Formula & Symmetry & Case & observed & Theory & Remark & Result \\
\hline
hexagonal GeSb₄Te₇ & P3̄m1 & - & GeSb4Te7 (amorphous): optical gap 0.5 eV (film, optical transmission) & HSE06 & - & calculated energy band gap 0.38 eV \\
orthorhombic Ge₂Po & Cmcm & - & - & r2SCAN+D4 & - & net magnetization 0.00 μB per atom \\
orthorhombic TbMnO₃ & Pnma & - & - & r2SCAN & - & heat of formation -3.05 eV/atom \\
orthorhombic CaAg₂ & Imma & - & - & r2SCAN with the coupling to phonons & - & linear specific heat coefficient γel (r2SCAN, incl. any SOC correction) 2.89 mJ/(mol K²) \\
ilmenite CoTiO₃ & - & - & - & Meep, on r2SCAN with the gap of HSE06 & - & wire-grid PER at 365 nm 1.5 dB; wire-grid polarizer transmittance at 365 nm 94 % \\
CsBeF3 & Pnma & - & - & HSE06+D3 & - & net magnetization 0.00 μB per atom \\
cubic Lu₂CdO₄ & Fd3̄m & - & - & r2SCAN0 & - & calculated energy band gap 4.93 eV \\
monoclinic Sr₂Rh₂Al & C2/c & (110) facet & - & r2SCAN & - & WF 2.43 eV \\
wolframite-type ScNbO₄ & P2/c & - & - & r2SCAN & - & mass density 4.80 g/cm³; ΔE vs. competing phases -54 meV/atom; crystal binding energy relative to isolated atoms 6.98 eV/atom \\
tetragonal Ru₂Ge₃ & P4̄c2 & - & - & HSE06 & - & smallest HSE06 direct gap between the first and second conduction bands near the band edge (up to 5 eV) 0.00 eV \\
AgCuZnSiTe4 & I-4 & - & - & ensemble Monte Carlo (on r2SCAN's valleys corrected by HSE06) & - & electron vd (20 kV/cm) 0.79 10⁷ cm/s \\
monoclinic SnAsN₃ & P2₁ & - & - & Boltzmann equation in the hybrid HSE06 & - & fractional contribution of the wave-like channel to κph at T = 300 K (BTE, HSE06 force constants) 0.88 %; ratio of largest to smallest principal lattice thermal conductivity at 300 K from the phonon Boltzmann equation at the HSE06 level 1.24; HSE06-BTE phonon thermal conductivity at 300 K, minimised over all directions 9.74 W m-1 K-1; phonon ⟨Γ/ω⟩ at 300 K (HSE06, BTE) 1.10 %; average lattice thermal conductivity at 300 K (HSE06) 11.3 W m-1 K-1 \\
tetragonal NaZn₂GaTe₄ & I4̄2m & - & - & r2SCAN & - & lattice thermal conductivity along the a axis at 300 K from the Boltzmann transport equation with r2SCAN 2.19 W m-1 K-1; κph(300 K) parallel to b from the Peierls–Boltzmann equation at the r²SCAN level 2.19 W m-1 K-1; κL along c at 300 K (r2SCAN-BTE) 1.90 W m-1 K-1; phonon MFP at 50% of cumulative κL at 300 K from the Boltzmann transport equation with r2SCAN 22.0 nm; average LTC at 300 K excluding isotope scattering, from r2SCAN Boltzmann transport calculations 2.12 W m-1 K-1; four-phonon scattering rate of heat-carrying phonons normalized to their total rate at 300 K (Boltzmann equation, r2SCAN functional) 19.4 % \\
orthorhombic TiWTc & Cmcm & (010) facet & - & r2SCAN & - & WF 4.63 eV \\
monoclinic Fe₈Co₃ & C2/m & (511̄) facet & - & r2SCAN & - & WF 4.92 eV \\
monoclinic Fe₈In₂Si & C2/m & - & - & r2SCAN & - & calculated energy band gap 0.00 eV \\
tetragonal Cu₂InGaTe₄ & I4̄ & - & - & r2SCAN+rVV10 & - & cell volume per atom 28.3 Å^3/atom \\
monoclinic CaLaFeMoO₆ & P2₁ & - & - & r2SCAN+U & without LO-TO splitting & highest Γ-point phonon frequency 714 1/cm \\
tetragonal TaAs & I4₁md & - & - & r2SCAN & - & K0 188 GPa \\
monoclinic Y₂CoSi₂ & C2/m & (201̄) facet & - & r2SCAN & - & surface energy 1.02 J/m2 \\
monoclinic Cd₃Se₂S & Cc & - & - & r2SCAN+rVV10 & - & K0 57 GPa \\
orthorhombic Ag₂SnTe₂Se & Cmc2₁ & - & - & r2SCAN & - & lattice thermal conductivity along the a axis at 300 K from the Boltzmann transport equation with r2SCAN 0.61 W m-1 K-1; κph(300 K) parallel to b from the Peierls–Boltzmann equation at the r²SCAN level 0.60 W m-1 K-1; κL along c at 300 K (r2SCAN-BTE) 0.69 W m-1 K-1; phonon MFP at 50% of cumulative κL at 300 K from the Boltzmann transport equation with r2SCAN 36.1 nm; average LTC at 300 K excluding isotope scattering, from r2SCAN Boltzmann transport calculations 0.64 W m-1 K-1; four-phonon scattering rate of heat-carrying phonons normalized to their total rate at 300 K (Boltzmann equation, r2SCAN functional) 31.8 % \\
orthorhombic BaY₂ZnO₅ & Pnma & (210) facet & - & r2SCAN+rVV10 & - & surface energy 1.41 J/m2 \\
orthorhombic CaBi₂ & Cmcm & - & - & r2SCAN+rVV10, for its lowest face & - & surface energy 0.54 J/m2; work function Φ 3.56 eV \\
orthorhombic BaAg₂Au₃ & Cmcm & - & - & r2SCAN & - & heat of formation -0.41 eV/atom \\
cubic CuAl₅S₈ & F4̄3m & - & - & HSE06 & - & calculated minimum direct energy gap 2.50 eV \\
Y2Ga3Ge & Pmm2 & - & - & r2SCAN & - & mass density 6.19 g/cm³; ΔE vs. competing phases -2 meV/atom; crystal binding energy relative to isolated atoms 4.20 eV/atom; Fermi-level density of states 0.29 per eV per atom \\
orthorhombic Na₂AgP & Cmcm & - & - & strained cells' levels (r2SCAN, without spin-orbit coupling) & - & deformation potential constant E1 for electrons 2.0 eV \\
hexagonal V₂RuN & P6₃/mmc & - & - & r2SCAN & - & mass density 8.10 g/cm³; ΔE vs. competing phases 48 meV/atom; crystal binding energy relative to isolated atoms 5.91 eV/atom; Fermi-level density of states 0.57 per eV per atom \\
Sr2Nb2O7 & C2/m & (110) surface & - & r2SCAN & - & surface energy 0.60 J/m2 \\
orthorhombic GdMnO₃ & Pnma & - & - & Boltzmann equation in r2SCAN+U & without scattering by spins & ratio of κph along the most conductive direction to that along the least conductive (300 K, Boltzmann equation, r²SCAN+U) 1.37; lowest directional κL at 300 K (r2SCAN+U, phonon BTE) 4.95 W m-1 K-1; isotropically averaged lattice contribution to the thermal conductivity at 300 K (DFT+U, r2SCAN functional) 5.78 W m-1 K-1 \\
monoclinic Sn₂O₃ & P2₁/c & - & - & r2SCAN & - & mass density 6.16 g/cm³; ΔE vs. competing phases 8 meV/atom; crystal binding energy relative to isolated atoms 4.64 eV/atom \\